At the PBEsol level, ordered Mg$_{0.375}$Zn$_{0.625}$S$_{0.625}$Te$_{0.375}$ (space group P3m1) shows a V/N of 24 Å³ per atom.

According to GFN1-xTB (tight binding), ordered In$_{0.4}$Al$_{0.6}$As$_{0.6}$P$_{0.4}$ (space group R3m) (+1% biaxial strain in the (0001) plane) has a V/N of 24 Å³ per atom.

At the HSE06 level, SrMg$_2$As$_2$O$_8$ (space group R$\bar{3}$) shows a calculated smallest valence-to-conduction band gap at the same k-point of 5.605 eV and a harmonic mean of the directional hole effective masses of 2.937 m0.

At the HSE06 level, the scandium zirconium tantalum oxide ScZrTaO$_6$ (space group P4$_2$nm) (+2.4% biaxial strain in the (001) plane) shows a calculated smallest valence-to-conduction band gap at the same k-point of 4.972 eV, a total energy per atom referenced to zero strain of 15.29 meV atom⁻¹ and an average in-plane stress (σ$_{xx}$ + σ$_{yy}$)/2 (tensile > 0) of 8.129 GPa.

At the r²SCAN+rVV10 level, Au$_2$Ag$_5$ intermetallic (space group C2/m) shows a V/N of 17 Å³ per atom.

At the LDA (VWN) level, ordered Ba$_2$Zn$_{0.5}$Cd$_{0.5}$ (space group Cmmm) (-4.5% biaxial strain in the (001) plane) shows a DOS within ~0.2 eV of E$_F$ of 1.063 states/eV per atom.

At the PET-OMat-S (machine-learned potential) level, Ni$_2$CuZn intermetallic (space group C2/m) shows a V/N of 12 Å³ per atom.

According to r2SCAN, Cu$_6$SnWSeS$_7$ (space group R3m) has a V/N of 20 Å³ per atom.